1. elementary step SiH₃N(CH₃)₂* → N(CH₃)₂* + SiH₃* on CoSi(100) (Co/Si termination) precovered with 1.9 Cp per nm², surface cell area 1.56 nm²: rev-vdW-DF2 (remark: this method missed its lab check on clean surfaces' barriers; the clean surface's cell may differ in width) coverage-induced shift of the transition-state energy from its clean-surface value, both relative to the gas phase 0.27 eV